DFT results

| compound | space group | system | method | remark | result |
|---|---|---|---|---|---|
| IrCoPbO6 | P312, No. 149 | neutral native cobalt interstitial (Co_i), 27-atom supercell | vdW-DF2 | - | spin polarisation near the Fermi level -2.68 %; net spin moment of the cell 2.955 μB; largest spin moment on one atom 0.477 μB |
| TiPd2In | P63/mmc | (11-20) surface, 8.7 Å film | PBEsol | - | work function 4.22 eV |
| Zr3PdCu2Al3 | P-62m, No. 189 | substitutional silver on the copper site (AgCu), 1 in every 12 substituted | PBEsol | - | substitution energy 0.53 eV |
| K2MoO3S | C2/m | neutral S vacancy, 28-atom cell, from the pure elements | mBEEF | doubtful: it includes the strain energy of another functional's geometry | formation energy 3.28 eV |
| HfTi3In2Al2 | I4mm | - | LDA | doubtful: it includes the strain energy of another functional's geometry | energy of mixing from Ti2InAl and Hf2InAl in the P4/mmm structure 4.944 meV/atom |
| Nb5Fe | P4/mmm, No. 123 | substitutional osmium on the iron site (OsFe), 1 in every 4 substituted | PBEsol | - | density of states within about 0.4 eV of the Fermi level 0.950 states/eV per atom; spin polarisation near the Fermi level 6.04 %; net spin moment of the cell 1.456 μB; largest spin moment on one atom 1.177 μB |
| Hf4CoAg | P4/mmm, No. 123 | - | r2SCAN | doubtful | elastic constant C44 77.22 GPa; Poisson's ratio (Hill average) 0.286; longitudinal speed of sound in a polycrystal 4.030 km/s; transverse speed of sound in a polycrystal 2.205 km/s; elastic Debye temperature 273.7 K |
| TiCoPdGa | I-4m2, No. 119 | neutral cobalt-on-palladium antisite defect (CoPd), 32-atom supercell | PBEsol | doubtful: the average over energy may be far from the value at the Fermi level itself, and can even change the other way | density of states within about 0.4 eV of the Fermi level 0.527 states/eV per atom |
| MnCo3Ga4 | P4/mmm | Ir substituting for Co (8-fold site), 1 in 12 | GAM | doubtful: the cells may be in different spin or electronic states, so their differences needn't come from the stated change | density of states within about 0.4 eV of the Fermi level 0.556 states/eV per atom; spin polarisation near the Fermi level -6.86 %; net spin moment of the cell 9.583 μB |
| HfMo2N3 | P6322 | neutral O interstitial, 36-atom cell, from the pure elements | HSE06 | doubtful: it includes the strain energy of another functional's geometry | formation energy 2.11 eV |
| Nb4B2SnGe | P-6m2, No. 187 | - | r2SCAN+SOC | doubtful: it includes the strain energy of another functional's geometry | formation energy -0.53 eV/atom |
| Co2AuCu3Sn6 | P312, No. 149 | - | PET-OMat-S (machine-learned potential) | - | bulk modulus 88 GPa |